First-principles data

We ran HSE06 on r2SCAN geometries on a Zn atom (bonded to 3 O and 1 H; to 4 O without the defect; 1.82 Å from the defect) at an O vacancy holding one H (charge -1; as H on metal; the missing O was bonded to 1 In and 3 Zn; nearest metals Zn at 1.8 Å, Zn at 2.0 Å, Zn at 2.2 Å, In at 2.7 Å and Zn at 3.0 Å) in amorphous oxide of In and Zn in the atomic ratio 1:5 (remark: such values missed their lab check; a learned potential made the glass; it may ionize in a larger cell; metals trap two of the electrons, and in HSE06 such forms are almost never as stable as charge +1; includes a lasting rearrangement of the glass) and found that its ⁶⁷Zn C_Q is 24.7 MHz.
When a Zn atom (neighbours O at 1.93, 1.95 and 1.97 Å; H at 1.69 Å; nearest metal Zn at 2.63 Å; 1.69 Å from the defect) at interstitial H (charge -1; as H on metal; nearest metals Zn at 1.7 Å, Zn at 2.0 Å, Zn at 2.4 Å, Zn at 2.5 Å and Zn at 2.9 Å) in amorphous oxide of Ga and Zn in the atomic ratio 1:5 is calculated with DFT (r2SCAN) (remark: such values missed their lab check; a learned potential made the glass; usually not the lowest form at this charge), the ⁶⁷Zn C_Q is -6.0 MHz and the quadrupolar asymmetry is 0.84.
We ran LAK on r2SCAN geometries on a Zn atom (bonded to 5 O; 3.35 Å from the defect) at an O vacancy holding one H (charge -1; as H on metal; the missing O was bonded to 3 Zn; nearest metals Zn at 1.7 Å, Zn at 1.7 Å, Zn at 2.8 Å, Zn at 3.1 Å and In at 3.1 Å) in amorphous oxide of In and Zn in the atomic ratio 1:2 (remark: such values missed their lab check; a learned potential made the glass; it may ionize in a larger cell; metals trap two of the electrons, and in HSE06 such forms are almost never as stable as charge +1; includes a lasting rearrangement of the glass) and found that its ⁶⁷Zn C_Q is 14.8 MHz.
We ran DFT (r2SCAN) on a Zn atom (bonded to 5 O; 3.88 Å from the defect) at an O vacancy with one H 2.8 Å away (charge -1; as H on metal; the missing O was bonded to 3 Ga; the metals nearest to the vacant site are Ga at 1.5 Å, Ga at 1.6 Å, Ga at 2.5 Å, Zn at 3.3 Å and Zn at 3.7 Å) in amorphous oxide of Ga and Zn in the atomic ratio 1:2 (remark: such values missed their lab check; a learned potential made the glass; metals trap two of the electrons, and in HSE06 such forms are almost never as stable as charge +1) and found that its ⁶⁷Zn C_Q is 33.6 MHz and its quadrupolar asymmetry is 0.43.